Calculated properties

compound; space group; system; theory; remark; result
Sr₃SiO; #74; -; LDA; doubtful: it includes the strain energy of another functional's geometry; formation energy from the elements -1.5 eV/atom
HfVGa; I4/mmm; W substituting for V, 1 in 10; HSE06; -; energy of substitution 0.1 eV
Mg₂Fe₃P; #166; zinc on the iron site (ZnFe), substitution level 1/12; HISS; not the ground state; "electronic DOS in a window of about ±0.4 eV centered on the Fermi energy 0.218 states/eV per atom; DOS spin polarization near EF 4.63 %; total spin magnetic moment of the cell 31.05 Bohr magnetons; largest atomic spin magnetic moment 3.033 Bohr magnetons"
Nb₃Mo₃Al₂C₄; #156; -; HISS; -; electronic DOS in a window of about ±0.4 eV centered on the Fermi energy 0.418 states/eV per atom
MnNi₆Ga; #187; -; rev-vdW-DF2; -; "electronic DOS in a window of about ±0.4 eV centered on the Fermi energy 1.143 states/eV per atom; DOS spin polarization near EF -2.99 %; largest atomic spin magnetic moment 3.037 Bohr magnetons"
MgBe₂N₂ (101̄1) surface; #164; 9.1 Å thick layer; r2SCAN+D3(BJ)-ATM; -; electron affinity χ 1.0 eV
LiO₂ (1 0 0) surface; #61; 7.7 Å thick layer; LDA; doubtful: it includes the strain energy of another functional's geometry; E_surf 0.6 J m⁻²
AuAgS₄; #13; arsenic on the sulfur site (AsS) (site 1 of 2), substitution level 1/16; HSE06; doubtful: it includes the strain energy of another functional's geometry; energy of substitution 0.7 eV